## Ga$_{2}$Al$_{2}$NAs$_{2}$P [Cm, No. 8]
GGA-PBE results
formation enthalpy: -0.42 eV atom⁻¹

## Hf$_{4}$Se$_{3}$STe$_{4}$, 2D sheet
GGA-PBE results
formation enthalpy: -1.11 eV atom⁻¹

## HAlO2 [Pa-3]
GGA-PBEsol results
formation enthalpy: -2.25 eV atom⁻¹
expt.: HAlO2 (boehmite, Cmcm): formation enthalpy = -1000 kJ/mol (298 K)

## In$_{2}$GaScAl$_{2}$N$_{6}$ [Cm, No. 8]
PET-OMAD-S (machine-learned potential) results
formation enthalpy: -0.86 eV atom⁻¹

## Ga$_{2}$AlInAs$_{2}$Sb$_{2}$ [Pm, No. 6]
PET-MAD-S 1.6 (machine-learned potential) results
formation enthalpy: -0.34 eV atom⁻¹

## sulvanite-type copper tantalum sulfide [P$\bar{4}$3m, No. 215]
GGA-PBE results
formation enthalpy: -0.63 eV atom⁻¹

## Sc2InAl2N5 [C2/m]
SevenNet-l3i5 (machine-learned potential) results
formation enthalpy: -1.10 eV atom⁻¹

## hafnium niobium nitride (HfNbN$_{2}$) [P$\bar{6}$m2, No. 187]
r²SCAN+rVV10 results
remark: doubtful: it includes the strain energy of another functional's geometry
formation enthalpy: -1.63 eV atom⁻¹

## Li$_{5}$Sn$_{2}$ intermetallic [R$\bar{3}$m, No. 166]
r²SCAN results
remark: doubtful: it includes the strain energy of another functional's geometry
formation enthalpy: -0.43 eV atom⁻¹
expt.: formation enthalpy = -282 kJ/mol, or -0.417 eV/atom (δ)

## ruthenium platinum oxide (RuPtO$_{4}$) [Cmmm, No. 65]
GGA-PBE results
formation enthalpy: -0.78 eV atom⁻¹

## manganese platinum selenide (MnPtSe$_{4}$), 2D sheet
MACE-MPA-0 (machine-learned potential) results
formation enthalpy: -0.39 eV atom⁻¹

## rutile-type zirconium(IV) oxide
LAK results
remark: doubtful: it includes the strain energy of another functional's geometry
formation enthalpy: -3.77 eV atom⁻¹
expt.: ZrO2 (monoclinic, P21/c): formation enthalpy = -1094.3 kJ/mol, or -3.7806 eV/atom (298 K)

## BiSbTe$_{3}$ [R3m, No. 160], 2D sheet, layer number N = 1
optB86b-vdW results
remark: doubtful: it includes the strain energy of another functional's geometry
formation enthalpy: -0.10 eV atom⁻¹

## NbVSn2O8 [Immm]
LDA results
remark: doubtful: it includes the strain energy of another functional's geometry
formation enthalpy: -2.40 eV atom⁻¹

## Ga$_{4}$Al$_{2}$N$_{4}$SbP [Cm, No. 8]
r²SCAN results
remark: doubtful: it includes the strain energy of another functional's geometry
formation enthalpy: -0.41 eV atom⁻¹

## AgAlO8W2 [P2/c]
r²SCAN results
formation enthalpy: -2.27 eV atom⁻¹

## Hg$_{2}$TeO$_{4}$ [P2/c, No. 13]
MACE-MPA-0+D3(BJ) (machine-learned potential) results
formation enthalpy: -0.71 eV atom⁻¹

## ordered Sn$_{0.5}$Si$_{0.5}$Pb [P3m1, No. 156]
LAK results
formation enthalpy: 0.35 eV atom⁻¹

## In$_{2}$GaAl$_{3}$P$_{3}$As$_{3}$ [Cm, No. 8]
PET-OMAD-S+D3(BJ) (machine-learned potential) results
formation enthalpy: -0.30 eV atom⁻¹

## Cs3La2LuS6 [C2/m]
AM05 results
remark: doubtful: it includes the strain energy of another functional's geometry
formation enthalpy: -1.79 eV atom⁻¹

## ordered SnS$_{1.5}$Se$_{0.5}$ [Cm, No. 8], 2D sheet, layer number N = 1
PET-OMAD-S+D3(BJ) (machine-learned potential) results
formation enthalpy: -0.41 eV atom⁻¹

## In5P4As [R3m]
AM05 results
remark: doubtful: it includes the strain energy of another functional's geometry
formation enthalpy: -0.21 eV atom⁻¹

## α-quartz silicon(IV) oxide
GGA-PBE results
formation enthalpy: -2.65 eV atom⁻¹
expt.: formation enthalpy = -910.94 kJ/mol (alpha, 298 K)

## Al3GaTe2Se2 [C2]
MACE-MPA-0 (machine-learned potential) results
formation enthalpy: -0.26 eV atom⁻¹

## tantalum vanadium telluride (TaVTe$_{8}$) [P422, No. 89]
TPSS results
remark: doubtful: it includes the strain energy of another functional's geometry
formation enthalpy: -0.23 eV atom⁻¹

## Ba$_{4}$TiFeTa$_{2}$O$_{12}$ [I4/mmm, No. 139]
GGA-PBEsol results
formation enthalpy: -2.96 eV atom⁻¹

## hafnium zirconium titanium silicide (HfZrTi$_{6}$Si$_{8}$) [Cmmm, No. 65]
GGA-PBEsol results
formation enthalpy: -0.59 eV atom⁻¹

## iron cobalt nickel boride (FeCoNi$_{2}$B$_{2}$) [Fmm2, No. 42]
GGA-PBEsol results
formation enthalpy: -0.31 eV atom⁻¹

## Ca$_{3}$As$_{2}$O$_{8}$ [R$\bar{3}$m, No. 166]
r²SCAN results
formation enthalpy: -2.50 eV atom⁻¹
expt.: Ca3As2O8 (R3c): formation enthalpy = -3298.7 kJ/mol (single crystal, 298 K)

## germanium(IV) oxide (GeO$_{2}$) [P6$_{4}$22, No. 181]
MACE-MPA-0 (machine-learned potential) results
formation enthalpy: -1.74 eV atom⁻¹
expt.: GeO2 (phase not stated): formation enthalpy = -138.7 kcal/mol (crystalline)

## Sn$_{2}$GeSi$_{2}$CN$_{8}$ [Pm, No. 6]
PET-OMat-S+D3(BJ) (machine-learned potential) results
formation enthalpy: -0.16 eV atom⁻¹

## ZrTiSi4 [C2/m]
GGA-PBEsol results
formation enthalpy: -0.69 eV atom⁻¹